DFT results

| formula | space group | case | method | result |
|---|---|---|---|---|
| Pt5Ag4 | I4/mmm | - | OFR2 | density of electronic states g(E) within roughly 0.2 eV on either side of the Fermi level 0.609 states/eV per atom |
| BiTeSe3 | P21/m | pressurized to 1.5 GPa | BEEF-vdW | density of electronic states g(E) within roughly 0.2 eV on either side of the Fermi level 0.380 states/eV per atom |
| Mg2Zn2S3Te | R3m | - | HSE06 | ρ 3.571 g/cm^3; mean nearest-neighbour (NN) spacing 2.419 Å; length of lattice vector a 4.023 Å; lattice parameter c 40.13 Å; mean bond length between the Zn site and its 4 nearest neighbours 2.405 Å |
| Ti3NbCo2 | P4/mmm | - | r2SCAN | theoretical band gap Eg 0.00 eV |